Simulation summary

formula & space group & method & bulk modulus [GPa] \\
\hline
HfZrCoAs & P21/m & PET-OMat-S (machine-learned potential) & 140 \\